DFT results

With r²SCAN+rVV10, we obtain for the reaction W-O + HCl → W-Cl + H-O of one molecule with one W-O bond in a-WO3 (host alone without the guest molecule, one representative 1.81 Å bond in a 124° W–O–W linkage, with 4 O ligands on the W to be attacked and 2 W on the leaving O) (remark: a learned potential made the glass; its cells are open ones, with large voids) a net Bader charge of the tungsten atom under attack of 2.90 e and an AIM charge on the departing oxygen atom of -1.08 e.